Calculated properties

With HISS, we obtain for In4Al4NAs7 in R3m (under 1 GPa pressure) a theoretical min. direct gap of 0.356 eV.
Calculations on AgIn2AsS2 in I-4m2 with DFT-r2SCAN yield a theoretical min. direct gap of 0.255 eV.
With DFT-PBEsol, we obtain for Y3Fe2Hg in P4/mmm (remark: not the ground state) a B0 of 69 GPa.
Calculations on Mg4RhAu in P4/mmm with DFT-PBEsol yield a volume of 17.5 Å³/atom.
With r2SCAN+D3(BJ), we obtain for Mo3PtS7Te in P3m1 an average DOS within approximately ±0.4 eV of the Fermi level of 0.245 states/eV per atom.
With OFR2, we obtain for GaGeSi6 in R3 (remark: doubtful: it includes the strain energy of another functional's geometry) a formation energy from the elements of 0.18 eV/atom.
Calculations on ordered Sn0.1Ge0.3Si0.6 in Imm2 with DFT (LDA) (remark: doubtful: the gap is so narrow that the bands may be crossed or inverted) yield a theoretical min. direct gap of 0.029 eV.
With LMBJ, we obtain for KAuCdS2 in P2/c an electron effective mass m* of 0.59 m0.
With revTPSS, we obtain for NiCuAl2 in R3m a volume of 12.6 Å³/atom.
With DFT-HSE06, we obtain for Si2GeSn in P3m1 a wavenumber of the lowest-lying optical phonon at the Brillouin zone centre (negative if imaginary) of 49.45 cm⁻¹.
With HISS, we obtain for HfAlC2 in P4/mmm (-1.2% uniaxial strain parallel to [001]) a volume of 11.3 Å³/atom.
Calculations on Fe5NiGa2 in I4/mmm with CHGNet 0.3.0 (machine-learned potential) yield a volume of 11.9 Å³/atom.
With DFT-r2SCAN, we obtain for ZnCd2S2Se in Imm2 a wavenumber of the lowest-lying optical phonon at the Brillouin zone centre (negative if imaginary) of 47.75 cm⁻¹, a mean high-frequency relative permittivity of 5.840 and a zero-frequency electronic refractive index (directional average) of 2.417.
With B1WC, we obtain for KInO2 in P6_3/mmc a theoretical bandgap energy of 3.55 eV.
Calculations on SiTe in Cmc2_1 (ε_biax = -3% in the (010) plane, all other strains zero) with r2SCAN+D3(BJ) yield a mean nearest-neighbor separation of 2.420 Å, a shortest Si–neighbor distance in the first coordination shell of 2.331 Å and a longest Si–neighbour distance in the first coordination sphere of 2.508 Å.
With DFT-PBEsol, we obtain for Ga2Al3P3Sb2 in Imm2 a B0 of 69 GPa.
Calculations on Ti2Zn in P6_3/mmc with MACE-MPA-0 (machine-learned potential) yield a formation energy from the elements of -0.12 eV/atom.
Calculations on Ag3TiAl4 in P4/mmm with r2SCAN+rVV10 yield a volume of 16.1 Å³/atom.
Calculations on Ta4Nb2C3 in P31m with DFT-PBEsol yield a wavenumber of the lowest-lying optical phonon at the Brillouin zone centre (negative if imaginary) of 136.3 cm⁻¹, a phonon-limited basal-plane resistivity at 300 K of 19.76 μΩ-cm, a phonon-limited electrical resistivity ρc at 300 K of 16.24 μΩ-cm, an electron-phonon coupling strength λ of 0.180 and an electron mean free path λ (300 K) of 15.42 nm.
With TPSS, we obtain for Hf2GaSb3 in P-4m2 (under 4.5 GPa pressure) an average DOS within approximately ±0.2 eV of the Fermi level of 0.351 states/eV per atom.
With PET-MAD-S 1.6 (machine-learned potential), we obtain for B2PAs in I-42d (-1.5% uniaxial strain along [110]) a ΔE vs. the undeformed cell of 2.907 meV atom⁻¹ and a uniaxial stress σ (positive in tension) of -5.039 GPa.
Calculations on MgB2C2 in I4/mcm with mTASK yield an electron effective mass m* of 0.32 m0.
With DFT-PBEsol, we obtain for Hf3MoC4 in Pmmm a B0 of 274 GPa.
With r2SCAN+rVV10, we obtain for SrMg5P4 in P-3m1 (remark: doubtful: it includes the strain energy of another functional's geometry) a formation energy from the elements of -0.96 eV/atom.